CHC(a) → C2(a) + H(a) on the Al-terminated (100) face of NiAl was studied in optB88-vdW//rev-vdW-DF2 (remark: not checked against measurements), where its ΔE_r (each adsorbed species calculated separately) equals 0.12 eV.
one adsorbed Zn atom on an Re(0001) substrate was studied in RPBE (remark: the same calculation in r2SCAN+rVV10 missed its lab check on metal adatoms), where its adsorption energy referenced to the isolated gas-phase atom (negative if bound) equals -1.180 eV.
Within rev-vdW-DF2, the band of the antisymmetric Si-C stretch of CH3 bonded to Si (mixed with the skeletal bend at Si bonded to two C and two O; rock of CH3 bonded to Si; one mode per cell) at the reacting site after the step O-H* + SiMe3(OMe) → O-SiMe2(OMe)* + CH4 on amorphous SiO2 surface model (OH coverage = 4.1 nm⁻²) (cell covering 1.5 square nanometres) (remark: one small patch, and a learned potential made the glass; the product may have lower forms) is found to have an average length of the stretching bonds of 1.856 angstrom.
Within PBEsol ΔSCF on r²SCAN+rVV10 geometries, an O atom (bonded to O, and to Hf of the surface) of intact adsorbed O3 on fluorinated monoclinic HfO2(-111), with 18.3 F per nm² (coverage 0.76 per nm²) (remark: not checked against measurements; the surface is metastable, as it has a lower form; less sure, as electrons probably drifted into a level that the hole pulls down) is found to have an O 1s core-level shift with respect to O bound to another O in gaseous O3 of -1.60 eV.
Within r2SCAN, an O atom (bonded to 2 In and 1 Ga; 2.83 Å from the defect) at interstitial H (charge -1; as H on metal; nearest metals Ga at 1.6 Å, Ga at 2.0 Å, Ga at 2.9 Å, Ga at 3.0 Å and In at 3.1 Å) in amorphous indium-gallium oxide (1:2 In:Ga) (remark: not checked against measurements; a learned potential made the glass; usually not the lowest form at this charge; without the cell's charged background, about 0.2 eV higher per unit of positive charge; with the core hole its sign may differ) is found to have an initial-state O 1s core-level binding energy shift relative to the O average in the defect-free film of -0.56 eV and an initial-state O 1s core-level binding energy shift relative to the same atom in the defect-free structure of -0.01 eV.
a parallel bilayer of GaSe-type AlSe on GaSe in AbbA BccB stacking (stacking notation starts at the bottom, capitals mark anions, common in-plane lattice imposed on the layers) was studied in r²SCAN+rVV10 (remark: not checked against measurements), where its valence band maximum with respect to the top-side vacuum level, at 0.18 of the Γ→K distance equals -5.763 eV, its proportion of the valence-band-edge state localised in layer 1 from the bottom equals 59 %, its proportion of the valence-band-edge state localised in layer 2 from the bottom equals 41 %, its CBM energy at the M point referenced to the top-surface vacuum level equals -3.847 eV, its fraction of the CBM state localized on layer 1 from the bottom equals 14 % and its fraction of the CBM state localized on layer 2 from the bottom equals 86 %.
gaseous IrF (name: iridium monofluoride) was studied in G0W0@ωB97X-D3(BJ)//ωB97X-D3(BJ) (remark: not checked against measurements), where its negative of the energy of occupied level 13 relative to vacuum, counted from the highest, degenerate levels grouped equals 35.0 eV.
Within r2SCAN, the C54 TiSi2(001)/TiN(111) (Ti-terminated) coincidence interface with Ru at a substitutional Si site (one solute atom in 1.38 nm², cells matched 7:19 at the surfaces, in-plane twist 4.2°, TiN strains -3.1% and -3.6%, abc setting ordered shortest to longest) (remark: not checked against measurements; an idealized interface, with no sites tried inside the TiN; may depend strongly on the coverage; the host has moments that may be an artifact; the interface was relaxed in a higher electronic state; the solute relaxes over 1 Å off that site) is found to have an energy change on moving the solute from a substitutional site in bulk TiSi2 to the most stable segregation site of -2.18 eV.
Within HISS, a Ga dangling bond (backed by three N) with added O near the interface of SiO2 on the polar faces of Al0.25Ga0.75N (0.6 Å into the Al0.25Ga0.75N from interface 1, the metal face, (0001), of Al0.25Ga0.75N against SiO2) (remark: one site in one model; the site was built around H, so may be tight; a lower structure may be missing; the passivant doesn't stay bonded at the defect; the defect moves or rebonds away from this site; not checked against measurements) is found to have a detachment energy of oxygen as a free atom, with the charge state staying at +1 of 2.55 eV and an oxygen binding energy referenced to the free atom (Fermi energy at the Al0.25Ga0.75N valence-band maximum, positive if favourable) of 2.55 eV.
Within r²SCAN on HSE06 geometries, the point defect Se_Si in zinc-blende SiGe (an ordered alloy, charge +1, spin 1/2, about Td symmetry, nucleus: Se with 4 Ge at 2.59 to 2.60 Å, part of the defect, 2.59 Å from the atom with the most spin) is found to have a Voronoi atomic spin population ρ of 0.025 electrons.
Pt on Zr's site in monoclinic ZrO2 (space group P21/c) (net spin 1 μB at charge -1 and 0 μB at charge -2, in a metastable form at charge -2) was studied in HISS (remark: one charge is never the lowest (negative U); the host also self-traps holes; such values missed their lab check), where its emission linewidth at 0 K for hole capture by the -2 charge state equals 0.55 eV.
Within HSE06, HfO2 (polar orthorhombic, No. 29) doped with Mg and W on 3.12% and 3.12% of the cation sites respectively (at zero stress, single quasirandom Hf30MgWO64 supercell without domain walls, tensor axes: 1 long axis, 3 along P (P = 0 in fluorite)) (remark: not checked against measurements) is found to have a piezoelectric tensor component d33 of -1.7 pm/V, a piezoelectric tensor component d31 of -6.4 pm/V, a piezoelectric tensor component d32 of -1.3 pm/V, a piezoelectric tensor component d15 of -4.8 pm/V, a piezoelectric tensor component d24 of 5.5 pm/V and a d33,f with in-plane substrate clamping, along c of -3.55 pm/V.
surface-bound HCOO on the (100) facet of rhodium (1.16 nm² of surface per periodic cell) was studied in rev-vdW-DF2, where its mean formation energy per adsorbate at 8.6 per nm², referenced to H2O(g), CH4(g) and H2(g) equals 1.55 eV and its mean formation energy per adsorbate at 10.3 per nm², referenced to H2O(g), CH4(g) and H2(g) equals 1.98 eV.
Within HSE06, Y-Mo co-doped m-HfO2 (P21/c), 6.25 cat% Y and 3.12 cat% Mo (fully relaxed Hf29Y2MoO64 supercell, one special quasi-random structure) (remark: not checked against measurements) is found to have an orientationally averaged ε_∞ of 4.32.
Within RPBE ΔSCF on r²SCAN+rVV10 geometries, a C atom (bonded to 2 H, C and Si) of intact adsorbed (3-aminopropyl)triethoxysilane on Ru(0001), with a quarter layer of O in hcp hollows (2×2) (coverage 0.57 per nm²) (remark: its lab check passed, but had no case like this) is found to have a binding energy of the C 1s photoemission line (zero at the Fermi level, calibrated using one measured line) of 284.86 eV.
an N vacancy near the interface of pseudomorphic Al0.25Ga0.75N on GaN(0001) (1.0 Å into the Al0.25Ga0.75N from interface 1, the Ga face, (0001), of GaN against Al0.25Ga0.75N, total charge +1, reaction: the N vacancy + H2 → 2 H on its cations) was studied in r2SCAN (remark: one path at one site in one model; only H's modes are counted; not checked against measurements), where its ZPE correction to the forward barrier (H) equals -0.098 eV, its ZPE correction to the forward barrier (D) equals -0.069 eV, its zero-point contribution to the barrier of the back reaction with hydrogen equals -0.033 eV, its ZPE correction to the reverse activation energy (D) equals -0.023 eV, its zero-point energy correction to the reaction energy, with hydrogen equals -0.065 eV and its zero-point vibrational energy (ZPVE) correction to the energy of reaction, deuterium case equals -0.046 eV.
Within HSE06, the point defect Pt_i in HZO (HfZrO4) (space group P21) (ordered alloy) (remark: a lower state may be missing; spin-orbit coupling matters here, and is left out; less sure for a partly filled d or f shell; the host's gap may be too narrow; the guest may have taken a host atom's site; this method missed its lab check) is found to have a (0/2-) charge transition level above the VBM of 3.83 eV, a (0/2-) charge transition level below the CBM of 1.90 eV, a (2-/4-) charge transition level above the VBM of 5.05 eV and a (2-/4-) charge transition level below the CBM of 0.68 eV.
Within r2SCAN, a freestanding 0.29 nm (110) film of ditantalum silicide (Ta2Si) (space group I4/mcm) (3 atomic layers thick, Ta surface and Si subsurface layers on each side, 0.75 Å apart before relaxation) (remark: the relaxation wasn't fully converged; magnetic here, unlike the bulk, perhaps spuriously) is found to have an optimized spacing between layers 1 and 2, counted from the top surface of 0.509 angstrom and an optimized spacing between layers 2 and 3, counted from the top surface of 0.488 angstrom.
A Zn atom (bonded to 4 O; 3.79 Å from the defect) at an O vacancy holding one H (charge -1; as H on metal; the missing O was bonded to 4 Zn; nearest metals Zn at 1.7 Å, Zn at 1.8 Å, Zn at 1.9 Å, Zn at 2.1 Å and Zn at 3.2 Å) in amorphous In-Zn oxide (In:Zn = 1:5) was studied in LAK on r²SCAN geometries (remark: such values missed their lab check; a learned potential made the glass; it may ionize in a larger cell; metals trap two of the electrons, and in HSE06 such forms are almost never as stable as charge +1), where its ⁶⁷Zn quadrupolar coupling constant C_Q equals -23.5 MHz.
Within rev-vdW-DF2 with HSE06 band edges, the point defect Ir_Sc in cubic scandium(III) oxide (space group Ia-3) (at the 8a Wyckoff position, CN = 6 (O), d_avg = 2.12 Å, Δμ_i = 0 for all exchanged species, referenced to the pure elements) (remark: not checked against measurements) is found to have a formation energy (E_F = E_g/2) of 8.31 eV and an equilibrium charge state for a mid-gap Fermi level of 0.00 e.
The point defect Cr_Ti in tetragonal strontium titanium oxide (space group I4/mcm) (charge +1, spin 1/2, about C1 symmetry, nucleus: Cr with 6 O at 1.75 to 2.11 Å, part of the defect and with the most spin) was studied in HSE06 (remark: transition-metal guests' couplings missed their lab check; some of the distortion may be the host's own; the orbital term is left out, and may be large), where its smallest-magnitude principal value of the ⁵³Cr hyperfine tensor equals -2.03 MHz, its intermediate-magnitude principal value of the ⁵³Cr hyperfine tensor equals 5.91 MHz, its ⁵³Cr hyperfine tensor eigenvalue with the largest absolute value equals 80.9 MHz and its core spin-polarisation contribution to the ⁵³Cr Fermi contact term equals 58.2 MHz.
The etch step (*Ge)GeBr3 + Cl2(g) → *GeCl + GeBr3Cl(g) (Cl2 breaking the last Ge-Ge back bond; once the site has reacted with 2 Br2) on Ge(100)-(2×1), with one Br on each dimer atom (1.28 nm² cell) was studied in r²SCAN+rVV10 (remark: includes the strain of a crowded layer; its k-points omit Γ, so the gap may be too wide; may include the relief of strain in an etched pit), where its position of the slab's highest occupied electronic level after the step and loss of any gaseous product (vacuum level set to zero) equals -6.13 eV and its bottom of the slab's unoccupied states relative to vacuum at the end of the step, with any evolved gas removed equals -4.76 eV.
Mn on Ga's site next to O on N's site in wurtzite GaN (space group P63mc) (in its lowest form at each charge) was studied in DD-r²SCAN (remark: the pair may not be bound; not checked against measurements), where its (2+/+) charge transition level above the VBM equals 0.45 eV, its rate of change with pressure of E_T − E_V for the (+2/+1) level equals 2 meV/GPa and its pressure coefficient of the (+2/+1) transition level relative to the conduction band, as depth below the CBM equals 35 meV/GPa.
Within r2SCAN, an O atom (bonded to 2 Ga and 1 Zn at 1.85 to 1.93 Å) in amorphous gallium-zinc oxide (1:2 Ga:Zn) (defect-free, melt-quenched sample 6) (remark: such values missed their lab check; a learned potential made the glass) is found to have a ¹⁷O QCC (C_Q) of 2.63 MHz and an asymmetry parameter of the nuclear quadrupole interaction of 0.36.